Calculated properties

We ran optB86b-vdW on GaAl₁₅Sb₁₆O₄₈ (#146) and found that its E_form is -2.27 eV/atom.

When Fe₅GaAl₂ (#139) is calculated with r²SCAN, the E_form is -0.16 eV/atom.